Simulation summary

| Compound | Case | Theory | Remark | Result |
|---|---|---|---|---|
| F-decorated Ge dangling bond with three Ge back-bonds near the nitrided GeO<sub>2</sub>/Ge(001) interface | in the germanium, 0.9 Å away from interface 2 | HSE06 | one site in one model; the site was built around H, so may be tight; a lower structure may be missing; not checked against measurements | passivation energy E<sub>pass</sub> vs. molecular F<sub>2</sub> (E<sub>F</sub> = E<sub>v</sub> + E<sub>g</sub>/2 of Ge, exothermic if negative) -3.26 eV; E(products) − E(reactants) for passivation by HF yielding 1/2 H<sub>2</sub>, with ε<sub>F</sub> at germanium midgap -0.36 eV |
| an O vacancy with added F near the interface of amorphous La2O3 on amorphous SiO2 | 1.8 Å into the amorphous La2O3 from interface 1 | HSE06 | one site in one model; the defect moves or rebonds away from this site; a lower structure may be missing; includes a wider rearrangement of the stack; not checked against measurements | defect passivation energy, F<sub>2</sub> molecule reference, mid-gap Fermi level of amorphous La<sub>2</sub>O<sub>3</sub> (negative = energy released) -4.35 eV; energy of reaction for passivation from HF with 1/2 H<sub>2</sub> given off, Fermi energy at midgap of amorphous La<sub>2</sub>O<sub>3</sub> (negative = exothermic) -1.44 eV |
| Ge dangling bond (backed by two Ge and one Si) with added F near the interface of SiO2 on relaxed Si0.25Ge0.75(001) | within Si<sub>0.25</sub>Ge<sub>0.75</sub>, 0.5 Å from interface no. 2 | HISS | one site in one model; the site was built around H, so may be tight; a lower structure may be missing; not checked against measurements | passivation energy ΔE<sub>pass</sub> w.r.t. molecular F<sub>2</sub> at E<sub>F</sub> − E<sub>VBM</sub> = E<sub>g</sub>/2 in Si<sub>0.25</sub>Ge<sub>0.75</sub> (< 0 if exothermic) -4.08 eV; reaction energy of passivation by HF with 1/2 H<sub>2</sub> released (negative if exothermic), E<sub>F</sub> at mid-gap of Si<sub>0.25</sub>Ge<sub>0.75</sub> -1.04 eV |
| dangling bond on a Ga atom bonded to three N, with F added, near the interface of Si<sub>3</sub>N<sub>4</sub> on the polar orientations of GaN | 0.6 Å deep in GaN, interface 1, Ga-face (0001) GaN/Si<sub>3</sub>N<sub>4</sub> | HSE06 | one site in one model; the site was built around H, so may be tight; a lower structure may be missing; not checked against measurements | passivation energy ΔE<sub>pass</sub> w.r.t. molecular F<sub>2</sub> at E<sub>F</sub> − E<sub>VBM</sub> = E<sub>g</sub>/2 in GaN (< 0 if exothermic) -3.87 eV; reaction energy of passivation by HF with 1/2 H<sub>2</sub> released (negative if exothermic), E<sub>F</sub> at mid-gap of GaN -0.97 eV |
| an N vacancy with added 2 F near the interface of Si3N4 on the polar faces of Al0.25Ga0.75N | 1.2 Å into the amorphous Si3N4 from interface 1, the metal face, (0001), of Al0.25Ga0.75N against Si3N4 | HSE06 | one site in one model; not checked against measurements | passivation energy ΔE<sub>pass</sub> w.r.t. molecular F<sub>2</sub> at E<sub>F</sub> − E<sub>VBM</sub> = E<sub>g</sub>/2 in Al<sub>0.25</sub>Ga<sub>0.75</sub>N (< 0 if exothermic) -8.40 eV; passivation reaction energy (negative if exothermic) from 2 HF, releasing H2 (Fermi level at mid-gap of Al0.25Ga0.75N) -2.59 eV |
| an O vacancy with added F near the interface of SiO2 on Si(001) (model 3) | 1.8 Å into the amorphous SiO2 from interface 1 | HISS | one site in one model; not checked against measurements | passivation energy E<sub>pass</sub> vs. molecular F<sub>2</sub> (E<sub>F</sub> = E<sub>v</sub> + E<sub>g</sub>/2 of Si, exothermic if negative) -4.03 eV; E(products) − E(reactants) for passivation by HF yielding 1/2 H<sub>2</sub>, with ε<sub>F</sub> at silicon midgap -0.99 eV |
| substitutional C on the O site plus added F near the a-SiO<sub>2</sub>/a-InGaZnO<sub>4</sub> heterointerface (interface model 2) | in the amorphous InGaZnO<sub>4</sub>, 1.9 Å away from interface 1 | r2SCAN | one site in one model; includes a wider rearrangement of the stack; an unsure charge correction; its depth differs with its charge; not checked against measurements | defect passivation energy, F<sub>2</sub> molecule reference, mid-gap Fermi level of amorphous InGaZnO<sub>4</sub> (negative = energy released) -2.87 eV; energy of reaction for passivation from HF with 1/2 H<sub>2</sub> given off, Fermi energy at midgap of amorphous InGaZnO<sub>4</sub> (negative = exothermic) -0.05 eV |
| complex of one oxygen vacancy and 2 fluorine atoms near the a-La<sub>2</sub>O<sub>3</sub>/a-HfO<sub>2</sub> interface | in the amorphous HfO<sub>2</sub>, 0.5 Å away from interface 1 | r2SCAN | one site in one model; a lower structure may be missing; includes a wider rearrangement of the stack; not checked against measurements | defect passivation energy, F<sub>2</sub> molecule reference, mid-gap Fermi level of amorphous La<sub>2</sub>O<sub>3</sub> (negative = energy released) -9.96 eV; passivation reaction energy using 2 HF as the source and giving off H<sub>2</sub> (negative for exothermic), with E<sub>F</sub> at mid-gap of amorphous La<sub>2</sub>O<sub>3</sub> -4.33 eV |
| interfacial In dangling bond backed by two P and one O, with F added, in Al<sub>2</sub>O<sub>3</sub> on In-terminated InP(001) | depth 0.3 Å in InP from interface 2, between its lower cation-terminated (001) face and Al<sub>2</sub>O<sub>3</sub> | r2SCAN | one site in one model; the defect moves or rebonds away from this site; the site was built around H, so may be tight; a lower structure may be missing; the passivant also bonds to other atoms; not checked against measurements | passivation energy ΔE<sub>pass</sub> w.r.t. molecular F<sub>2</sub> at E<sub>F</sub> − E<sub>VBM</sub> = E<sub>g</sub>/2 in InP (< 0 if exothermic) -4.06 eV; reaction energy of passivation by HF with 1/2 H<sub>2</sub> released (negative if exothermic), E<sub>F</sub> at mid-gap of InP -1.24 eV |
| complex of one oxygen vacancy and 2 fluorine atoms near the interface of SiO<sub>2</sub> on the polar surfaces of Al<sub>0.25</sub>Ga<sub>0.75</sub>N | amorphous SiO<sub>2</sub> on Al<sub>0.25</sub>Ga<sub>0.75</sub>N(0001) (metal polarity), interface 1, 1.0 Å into the SiO<sub>2</sub> | r2SCAN | one site in one model; includes a wider rearrangement of the stack; not checked against measurements | passivation energy ΔE<sub>pass</sub> w.r.t. molecular F<sub>2</sub> at E<sub>F</sub> − E<sub>VBM</sub> = E<sub>g</sub>/2 in Al<sub>0.25</sub>Ga<sub>0.75</sub>N (< 0 if exothermic) -9.76 eV; passivation reaction energy (negative if exothermic) from 2 HF, releasing H2 (Fermi level at mid-gap of Al0.25Ga0.75N) -4.13 eV |
| an O vacancy with added 2 F near the interface of Al2O3 on Ge(001) | 0.4 Å into the amorphous Al2O3 from interface 1, the upper (001) face of Ge against Al2O3 | HSE06 | one site in one model; not checked against measurements | passivation energy E<sub>pass</sub> vs. molecular F<sub>2</sub> (E<sub>F</sub> = E<sub>v</sub> + E<sub>g</sub>/2 of Ge, exothermic if negative) -7.06 eV; passivation reaction energy (negative if exothermic) from 2 HF, releasing H2 (Fermi level at mid-gap of Ge) -1.25 eV |
| N substituting for O, with F added, near the a-HfO<sub>2</sub>/a-In<sub>2</sub>O<sub>3</sub> interface | in the amorphous In<sub>2</sub>O<sub>3</sub>, 5.5 Å away from interface 1 | HSE06 | one site in one model; includes a wider rearrangement of the stack; an unsure charge correction; its depth differs with its charge; not checked against measurements | defect passivation energy, F<sub>2</sub> molecule reference, mid-gap Fermi level of amorphous In<sub>2</sub>O<sub>3</sub> (negative = energy released) -2.41 eV; energy of reaction for passivation from HF with 1/2 H<sub>2</sub> given off, Fermi energy at midgap of amorphous In<sub>2</sub>O<sub>3</sub> (negative = exothermic) 0.49 eV |
| V_O–F complex near the a-HfO<sub>2</sub>/a-Al<sub>2</sub>O<sub>3</sub> interface | in the amorphous HfO<sub>2</sub>, 5.5 Å away from interface 1 | r2SCAN | one site in one model; a lower structure may be missing; includes a wider rearrangement of the stack; not checked against measurements | defect passivation energy, F<sub>2</sub> molecule reference, mid-gap Fermi level of amorphous HfO<sub>2</sub> (negative = energy released) -4.88 eV; energy of reaction for passivation from HF with 1/2 H<sub>2</sub> given off, Fermi energy at midgap of amorphous HfO<sub>2</sub> (negative = exothermic) -2.06 eV |